Formula & Space group & System & Method & Result \\
\hline
Zr$_5$Hg & P4/mmm, No. 123 & - & rev-vdW-DF2 & average volume per atom 22.6 Å³/atom \\
Cd$_2$SSe & P$\bar{4}$m2, No. 115 & +3% biaxial strain in the (110) plane & DFT-LDA & E$_{strain}$ 6.344 meV per atom; mean biaxial stress (tension positive) 1.356 GPa \\
MgPbSeS & I4$_1$md, No. 109 & - & r2SCAN meta-GGA & E$_{form}$ -1.03 eV per atom \\
MgZn3Ge2O8 & Cm & - & r2SCAN meta-GGA & average volume per atom 9.6 Å³/atom \\